Simulation summary

crystal	system	method	remark	result
non-crystalline In-Ga oxide of metal composition In:Ga = 1:1	O atom (neighbours Ga at 1.82 Å (which has 4 O), Ga at 1.86 Å (4 O), In at 2.15 Å (6 O)), undefected host, quenched structure no. 5, broadening width 1 eV, energies corrected to reproduce the experimental peak in ZnO	r2SCAN with a full core hole	not checked against measurements; a learned potential made the glass	σ_peak (O K-edge absorption, 1st of 3 peaks) 0.87 Mb; maximum cross-section σ_max of O K-edge absorption peak 2 of 3 1.00 Mb; σ_abs at the 3rd of 3 O K-edge peaks 0.76 Mb
amorphous In-Ga-Zn oxide (In:Ga:Zn = 10:1:1)	O atom (neighbours In at 2.07 Å (which has 5 O), In at 2.19 Å (5 O), In at 2.19 Å (6 O)), defect-free, quenched sample 5, 1 eV broadening, energy scale calibrated to ZnO's measured peak	r2SCAN with a full core hole	not checked against measurements; a learned potential made the glass	σ_peak (O K-edge absorption, 1st of 3 peaks) 1.14 Mb; maximum cross-section σ_max of O K-edge absorption peak 2 of 3 0.59 Mb; σ_abs at the 3rd of 3 O K-edge peaks 0.82 Mb
non-crystalline In-Ga oxide of metal composition In:Ga = 2:1	O atom (neighbours Ga at 1.85 Å (which has 4 O), In at 2.14 Å (5 O), In at 2.32 Å (6 O), In at 2.33 Å (6 O)), undefected host, quenched structure no. 6, broadening width 1 eV, energies corrected to reproduce the experimental peak in ZnO	LAK with a full core hole on r2SCAN geometries	not checked against measurements; a learned potential made the glass	σ_peak (O K-edge absorption, 1st of 2 peaks) 1.05 Mb; maximum cross-section σ_max of O K-edge absorption peak 2 of 2 0.77 Mb
amorphous In-Ga-Zn-O (In:Ga:Zn = 3:1:2)	O atom (neighbours Ga at 1.82 Å (which has 4 O), Zn at 1.91 Å (4 O), In at 2.13 Å (6 O)), undefected host, quenched structure no. 7, broadening width 1 eV, energies corrected to reproduce the experimental peak in ZnO	r2SCAN with half a core hole	not checked against measurements; a learned potential made the glass	σ_peak (O K-edge absorption, 1st of 2 peaks) 0.79 Mb; maximum cross-section σ_max of O K-edge absorption peak 2 of 2 1.27 Mb
non-crystalline Ga-Zn oxide of metal composition Ga:Zn = 1:5	O atom (neighbours Ga at 1.85 Å (which has 4 O), Zn at 1.97 Å (4 O), Zn at 2.01 Å (4 O), Zn at 2.03 Å (3 O); 3.35 Å from the defect) at an O vacancy (charge 0; the missing O was bonded to 4 Zn; nearest metals Zn at 1.5 Å, Zn at 1.7 Å, Zn at 2.4 Å, Zn at 2.9 Å and Zn at 3.0 Å), spectrum broadened by 1 eV, photon energies calibrated using the experimental ZnO peak	r2SCAN with half a core hole	not checked against measurements; a learned potential made the glass; includes a lasting rearrangement of the glass	O K-edge peak absorption cross section (single peak) 1.55 Mb
amorphous In-Ga-Zn-O (In:Ga:Zn = 5:1:6)	O atom (neighbours Zn at 1.92 Å (which has 4 O), In at 2.12 Å (6 O), Zn at 2.16 Å (5 O), In at 2.16 Å (5 O)), undefected host, quenched structure no. 7, broadening width 1 eV, energies corrected to reproduce the experimental peak in ZnO	r2SCAN with a full core hole	not checked against measurements; a learned potential made the glass	σ_peak (O K-edge absorption, 1st of 3 peaks) 0.82 Mb; maximum cross-section σ_max of O K-edge absorption peak 2 of 3 0.82 Mb; σ_abs at the 3rd of 3 O K-edge peaks 0.40 Mb
amorphous In-Ga-Zn-O (In:Ga:Zn = 2:1:3)	O atom (neighbours Zn at 1.93 Å (which has 4 O), Zn at 1.93 Å (4 O), Zn at 1.93 Å (4 O)), undefected host, quenched structure no. 2, broadening width 1 eV, energies corrected to reproduce the experimental peak in ZnO	LAK with a full core hole on r2SCAN geometries	not checked against measurements; a learned potential made the glass	σ_peak (O K-edge absorption, 1st of 2 peaks) 1.12 Mb; maximum cross-section σ_max of O K-edge absorption peak 2 of 2 0.39 Mb
amorphous In-Ga-Zn-O (In:Ga:Zn = 5:1:3)	O atom (neighbours Zn at 2.02 Å (which has 4 O), In at 2.04 Å (4 O), Zn at 2.13 Å (4 O), In at 2.23 Å (6 O); 2.51 Å from the defect) at an O vacancy (charge +2; the missing O was bonded to 2 In and 2 Zn; nearest metals In at 2.1 Å, Zn at 2.2 Å, In at 2.6 Å, Zn at 2.8 Å and In at 3.4 Å), spectrum broadened by 1 eV, photon energies calibrated using the experimental ZnO peak	r2SCAN with half a core hole	not checked against measurements; a learned potential made the glass	σ_peak (O K-edge absorption, 1st of 3 peaks) 1.24 Mb; maximum cross-section σ_max of O K-edge absorption peak 2 of 3 0.82 Mb; σ_abs at the 3rd of 3 O K-edge peaks 0.70 Mb